Calculated properties

Crystal, Symmetry, Case, Theory, Result
monoclinic NiPtSb4(110) surface, P2/m, 12.6-Å-thick slab, r2SCAN+rVV10, mean density of states in a window of roughly ±0.2 eV centred on E_F 0.275 states/eV per atom
V3Cr3Ge2, R32, -, DFT-PBEsol, mean density of states in a window of roughly ±0.2 eV centred on E_F 0.488 states/eV per atom; Hill shear modulus 132.0 GPa; Young's modulus (Voigt–Reuss–Hill average) 332.1 GPa; elastic stiffness c11 400.6 GPa; elastic stiffness c12 139.1 GPa; elastic stiffness c13 147.9 GPa
monoclinic Ge2SbTe4(110) surface, C2/m, 11.6-Å-thick slab, HSEsol, mean density of states in a window of roughly ±0.2 eV centred on E_F 0.233 states/eV per atom
orthorhombic In5AuPd6(001) surface, Immm, 13.6-Å-thick slab, DFT-PBEsol, mean density of states in a window of roughly ±0.2 eV centred on E_F 0.429 states/eV per atom